Computed values

CaCuZnAl (R3m), (11-20) surface, 4.2 Å film
functional: r2SCAN+D3(BJ)
remark: doubtful: it includes the strain energy of another functional's geometry
specific surface energy: 1.26 J/m^2

SrAgCu, (11-20)-cut slab, ~11 Å thick, outermost Ag replaced by Cd
functional: HISS
remark: doubtful
DOS near EF (about ±0.2 eV): 0.392 states/eV per atom